(010)-oriented monoclinic SrTlO2Br surface (P21/m), 8.7-Å-thick slab / HSE06 / electron affinity 2.93 eV
NiSi2 (Fm-3m), Co substituting for Si, 1 in 32 / LDA / density of states within about 0.4 eV of the Fermi level 0.299 states/eV per atom
ScNi4Au (F-43m), neutral Au vacancy, 24-atom cell / optB86b-vdW / density of states within about 0.4 eV of the Fermi level 1.083 states/eV per atom
Zr6AlTe2 (P31m), P substituting for Te, 1 in 6 / HSE06 / density of states within about 0.4 eV of the Fermi level 0.509 states/eV per atom